Computed values

Ga8As7P [F-43m] / the study of doping limits (r2SCAN, against HSE06's band edges) / E_C − E_F at the n-type doping limit -0.23 eV / p-type dopability limit above the valence band edge -0.79 eV / min(n-type doping limit below CBM, p-type doping limit above VBM) -0.79 eV
orthorhombic copper(II) selenide / r2SCAN meta-GGA / formation enthalpy -0.2 eV per atom [expt.: formation enthalpy = -36.8 kJ/mol (β, 298 K)]
Ba7RhTi20O36 (barium rhodium titanium oxide) [P1] / r2SCAN+U / largest local moment 1.47 μ_B / saturation magnetisation μ_0M_s 0.04 T / FM stabilisation energy against the most favourable competing order -49 meV per magnetic atom
Cu16Cd7CrSn8Te16S16 [Fmm2] / r2SCAN+rVV10 / formation enthalpy -0.3 eV per atom
anatase titanium dioxide / r2SCAN+U / formation enthalpy -3.3 eV per atom [expt.: formation enthalpy = -939.7 kJ/mol, or -3.246 eV/atom (anatase, 298 K)]
Sr-Ni-Rh compound Sr2NiRh2 [Cmce] / r2SCAN meta-GGA / shear modulus G 29 GPa / modulus of elasticity in tension 75 GPa
Cd16Be7SnO24 [Pm], no spin / r2SCANh / atomic volume 13 Å3/atom
AlB2-type niobium diboride [P6/mmm] / r2SCAN meta-GGA / incompressibility 296 GPa